Ag2Si2O5 in P2; DFT-PBE; theoretical density 4.311 g/cm3; mean nearest-neighbour distance 1.791 Å; unit-cell edge length a 6.631 Å; b 4.980 Å; cell parameter along the c axis 8.852 Å; cell angle beta (conventional cell) 112.0 deg
ZrSi2N4 in Cc, No. 9; DFT-PBEsol (remark: doubtful: it includes the strain energy of another functional's geometry); formation energy per atom -1.2 eV per atom
ZrNCl, sheet; DFT-r2SCAN; E_vac − E_VBM 6.7 eV
In4Al3P3As4 in R3m, No. 160, +1% biaxial strain in the (0001) plane; PET-OMat-S (machine-learned potential); volume 26 Å3/atom